First-principles data

## TMS-functionalized SiO2(101) (α-cristobalite, 2.4 OTMS and 2.4 OH per nm²), band of the Si-O stretch of OH bonded to Si (one mode per cell) at the reacting site after the step O-H* + HfCl4 → O-HfCl3* + HCl, supercell cross-section 1.6 nm²
rev-vdW-DF2 results
remark: such values missed their lab check in r2SCAN+rVV10; one of several forms of this termination; the product may have lower forms
vibrational frequency in the harmonic approximation: 933 cm^-1

## HfO2 (hafnia) (space group Pca2_1), nearest-neighbor La_Hf–La_Hf pair, charge-state-specific ground-state geometry
HSE06 results
remark: the pair may not be bound; not checked against measurements
charge-state -2 relaxation volume, Fermi level pinned to the valence band edge: 29.5 Å³
relaxation volume in charge state -2 with the Fermi level at the conduction band minimum: 26.7 Å³
formation energy shift per percent of tensile biaxial (001) strain, q = -2, at E_F = E_V: -525 meV/%
slope of defect formation energy vs. tensile strain, uniaxial stress along [100], charge -2, Fermi level at the valence band edge: -122 meV/%